r2SCAN gives the Cd7 Zr1 (111) surface (space group Fm-3m, no. 225) a surface energy σ of 0.73 J m-2.
r2SCAN predicts that the C2 Mo1 Y1 (102) surface (space group Pnma, no. 62) has a surface energy σ of 1.80 J m-2.